Calculated properties

1. C in Fd-3m, Al on C's site next to B on C's site, charge +1, spin 1/2, about Cs symmetry, nucleus: C with 4 C at 1.50 to 1.55 Å, 1.5 Å from the atom with the most spin: DD-PBE0 on HSE06 geometries (remark: probably depends on the cell's size) ¹³C Fermi contact term a -7.38 MHz, axial component b of the carbon-13 hyperfine tensor (A∥ = a + 2b) 2.40 MHz, spin density integrated over the atom's Voronoi cell 0.011 electrons
2. 4H-SiC, substitutional Be on the Si site complexed with substitutional N on the C site, 4H polytype, charge 0, spin 1/2, on the hexagonal site of C and the hexagonal site of Si, about Cs symmetry, nucleus: C with 4 Si at 1.89 to 1.91 Å, 2.98 Å from the atom with the most spin, mean of 2 alike: HSE06 ¹³C Fermi contact term a 11.2 MHz, axial component b of the carbon-13 hyperfine tensor (A∥ = a + 2b) 6.30 MHz, spin density integrated over the atom's Voronoi cell 0.056 electrons, integrated s spin density inside the atomic PAW sphere 0.003 electrons, PAW-sphere p spin population of the atom 0.034 electrons